Computed values

Within r2SCAN+D4, Ge3As2Te6 (R-3m) is found to have a formation energy of 0.0 eV/atom.
α-ZnAl2S4 was studied in r2SCAN+rVV10, where its formation energy equals -1.2 eV/atom.
Within r2SCANh, Bi7In9O24 (P1) (no spin) is found to have a formation energy of -1.5 eV/atom.
ordered GdI0.5Cl2.5 (Pm) was studied in DFT (r2SCAN), where its formation energy equals -2.4 eV/atom.
Within r2SCAN+rVV10, silver copper indium selenide (AgCu3In4Se8) (P1) is found to have a formation energy of -0.5 eV/atom.
HfMnB3 (Cmcm) (no spin) was studied in DFT (r2SCAN), where its formation energy equals -0.6 eV/atom.
Within DFT (r2SCAN), LaAg2Al3 (P6/mmm) is found to have a formation energy of -0.4 eV/atom.
Within HSE06+D3, SD-Li2PO2N is found to have a formation energy of -2.1 eV/atom.
Y7ZnZr8N16 (P-1) was studied in DFT (r2SCAN), where its formation energy equals -1.8 eV/atom.
Within hybrid DFT (HSE06), N-Nb2O5 (C2/m) is found to have a formation energy of -2.8 eV/atom. In experiments on Nb2O5 (phase not stated), the formation enthalpy is -1900.8 kJ/mol (298 K).
Mg7In5 (P4/mmm) was studied in DFT (r2SCAN), where its formation energy equals -0.1 eV/atom.
barium copper manganese oxide (Ba7Cu16MnO16) (I-42m) was studied in r2SCANh, where its formation energy equals -1.4 eV/atom.
Ca8Y intermetallic (I4/mmm) was studied in r2SCAN+rVV10, where its formation energy equals 0.1 eV/atom.
titanium copper antimonide (Ti5CuSb3) (P6_3/mcm) was studied in DFT (r2SCAN), where its formation energy equals -0.5 eV/atom.
Within r2SCAN+rVV10, Cu2ZnSnTe2Se2 (C2) is found to have a formation energy of -0.3 eV/atom.
Within r2SCAN+rVV10, strontium copper arsenide (SrCu2As2) (I4/mmm) is found to have a formation energy of -0.6 eV/atom.